DFT results

We ran LDA on a HfSSe (Se-Hf-S from the bottom) on SnS2 bilayer as its top layer slides from the AbC AbC into the AbC BcA stacking (site order bottom to top, uppercase = anion, coherently strained layers) (remark: not checked against measurements) and found that its peak interlayer shear stress (out of AbC AbC stacking) is 578 MPa.